First-principles data

Task: estimate the phonons at Γ and the response to a field (r²SCAN+rVV10) result for cubic ordered CdTe0.875Se0.125 (F-43m, #216).
Answer: total (electronic + ionic) dielectric constant passed to AMSET 10.5 and ħω_po 21 meV

Task: estimate the r²SCAN+rVV10 result for InSbSe3 (C2/m).
Answer: enthalpy of formation -0.5 eV per atom